DFT results

According to PBE, TaNbO5 (P2/m) has a cell parameter a of 6.852 Å, a b lattice parameter of 3.885 Å, a c-axis length of 7.720 Å, a ρ_calc of 5.954 g/cm3, a ⟨d_NN⟩ of 1.944 Å and an angle between the a and c axes of the conventional cell of 106.2 °. At the PBEsol level, ZrVF6 (I4/mmm) shows a cell parameter a of 5.714 Å, a c-axis length of 8.077 Å, a ρ_calc of 3.225 g/cm3 and a ⟨d_NN⟩ of 2.019 Å. At the PBEsol level, TaZrSi4 (F222) shows a cell parameter a of 4.925 Å, a b lattice parameter of 8.433 Å, a c-axis length of 8.771 Å, a ρ_calc of 7.011 g/cm3, a ⟨d_NN⟩ of 2.590 Å and a minimum distance from Zr to its nearest neighbors of 2.636 Å. According to PBE, InAlPSb (Pmm2) (-1% biaxial strain in the (001) plane) has a cell parameter a of 4.204 Å, a b lattice parameter of 4.272 Å, a c-axis length of 6.133 Å, a ρ_calc of 4.441 g/cm3, a ⟨d_NN⟩ of 2.538 Å and a minimum distance from Sb to its nearest neighbors of 2.647 Å. At the PBE+D3(BJ) level, Bi3Te2Se (P3m1) (ε_biax = +1% in the (0001) plane) shows a cell parameter a of 4.405 Å, a c-axis length of 23.08 Å, a ρ_calc of 8.232 g/cm3, a ⟨d_NN⟩ of 3.045 Å, a minimum distance from Se to its nearest neighbors of 2.920 Å and a maximum first-shell Se–neighbour separation r_max of 2.937 Å. According to r2SCAN, Si8C5Ge3 (Pm) (under 10 GPa pressure) has a cell parameter a of 6.407 Å, a b lattice parameter of 2.900 Å, a c-axis length of 11.02 Å, a ρ_calc of 4.143 g/cm3, a ⟨d_NN⟩ of 1.877 Å and a minimum distance from Si to its nearest neighbors of 1.822 Å. According to r2SCAN, lanthanum hexaboride (Pm-3m) has a cell parameter a of 4.152 Å, a ρ_calc of 4.726 g/cm3 and a ⟨d_NN⟩ of 1.859 Å. In experiments on it, a = 4.157 Å (CaB6 type, single crystal, 298 K, Al-flux grown, X-ray diffraction) and the density is 4.72 g/cm³ (cubic, CsCl type). At the PBEsol level, BiAuSSe (R3m) (under 3 GPa pressure) shows a cell parameter a of 4.094 Å, a c-axis length of 22.98 Å, a ρ_calc of 7.723 g/cm3, a ⟨d_NN⟩ of 2.399 Å and an average Bi-site bond length (6 nearest neighbors) of 2.818 Å. According to PBE, InAl (P4/mmm) ([001] axis strained uniaxially by +1.5%) has a cell parameter a of 3.197 Å, a c-axis length of 4.359 Å, a ρ_calc of 5.285 g/cm3, a ⟨d_NN⟩ of 3.140 Å, a minimum distance from Al to its nearest neighbors of 3.140 Å and a maximum first-shell Al–neighbour separation r_max of 3.197 Å. At the PBE level, ZrTiSi4 (F222) (-1.2% uniaxial strain along [100]) shows a cell parameter a of 4.911 Å, a b lattice parameter of 8.527 Å, a c-axis length of 8.810 Å, a ρ_calc of 4.526 g/cm3, a ⟨d_NN⟩ of 2.604 Å and a minimum distance from Ti to its nearest neighbors of 2.634 Å. According to PBE+U, Cr2La2O7 (Cc) has a cell parameter a of 10.40 Å, a b lattice parameter of 10.38 Å, a c-axis length of 7.355 Å and an angle between the a and c axes of the conventional cell of 135.0 °. According to PBE, geikielite (magnesium titanate) (R-3) has a cell parameter a of 5.096 Å, a c-axis length of 14.02 Å, a ρ_calc of 3.797 g/cm3 and a ⟨d_NN⟩ of 1.913 Å. Experimentally, it has a = 5.055, c = 13.899 Å (ilmenite) and a density of 3.85 g/cm³.